First-principles data

compound  symmetry  system  theory  length of lattice vector a [Å]  b-axis lattice constant [Å]  length of lattice vector c [Å]  density [g/cc]  nearest-neighbor distance averaged over all atoms [Å]  d_min(Ni–first shell) [Å]
Ni2GeSi  Pmc21  +3% biaxial strain in the (001) plane  DFT (PBEsol)  3.526  5.793  5.043  7.031  2.304  2.280